First-principles data

Task: estimate the optB86b-vdW+U result for the (001) surface of EuNiSi2 (Cmcm) (8.0 Å film) (remark: not the ground state).
Answer: work function 4.13 eV

Q: What does DFT (r2SCAN) give for the UPd2Ge2(100) surface (I4/mmm, tetragonal) (4.1-Å-thick slab) (remark: not the ground state)?
A: The work function is 4.44 eV.

Q: What does optPBE-vdW give for a Sb atom occupying a Bi lattice site (8-fold site) in CaCuBi2 (P4/nmm, tetragonal) (on 1 of 16 sublattice sites) (remark: doubtful)?
A: The density of states within about 0.4 eV of the Fermi level is 0.454 states/eV per atom.

Q: What does DFT (r2SCAN) give for Ti2WSi2 (P4/mbm, tetragonal)?
A: The bulk modulus is 192 GPa.